{"formula": "hydrogenated amorphous silicon, with 10% H (modelled as H12Si108)", "case": "reaction Si-H + HCl → Si-Cl + H2 of one molecule with one Si-H bond, lowest found in a search over such bonds", "xc": "r2SCAN on r2SCAN+rVV10 geometries", "remark": "barely checked against measurements; a learned potential made the glass; some cells of the glass have a lower form; probably about 0.2 eV too low, to judge by coupled cluster on molecules; a higher saddle may lie on the way", "ETS (vs. free gas + empty glass) [eV]": 0.89}
{"formula": "w-aluminum nitride", "case": "Zr–Ca defect pair (Zr(Al)–Ca(Al)), charge -1, spin 1/2, about Cs symmetry, nucleus: Ca with 4 N at 2.19 to 2.26 Å, part of the defect, 3.23 Å from the atom with the most spin", "xc": "PBEsol on HSE06 geometries", "remark": "the isotropic part lacks core polarization", "isotropic ⁴³Ca hyperfine coupling a [MHz]": 0.31, "anisotropic ⁴³Ca hyperfine constant b (A∥ = a + 2b) [MHz]": -0.75}
{"formula": "clean cubic TaN(100) in a distorted geometry", "case": "surface Ta atom (bonded to 5 N, and to Ge of the adsorbate; 0.6 Å below the adsorbate-free surface's top heavy atom) beside reacted GeCl4 (split into Cl2Ge (on Ta) and 2 × Cl (on Ta)), θ = 0.65 nm⁻²", "xc": "r2SCAN+rVV10", "remark": "the thin slab distorts; the surface is metastable, as it has a lower form; other products may be lower", "smallest bonded Ta–N distance [Å]": 2.18, "longest Ta–N bond length [Å]": 2.30, "r(Ta_surf–Ge_ads) [Å]": 2.74}
{"formula": "Al3Sc (scandium trialuminide)", "sg": "Pm-3m, cubic", "case": "L1₂ structure, uniaxial-stress compression along [110]", "xc": "r²SCAN", "lowest phonon frequency at 12% compressive strain (small-supercell wavevectors, translational modes excluded, negative if imaginary) [THz]": 3.72, "lowest phonon frequency at 16% compressive strain (small-supercell wavevectors, translational modes excluded, negative if imaginary) [THz]": 2.01}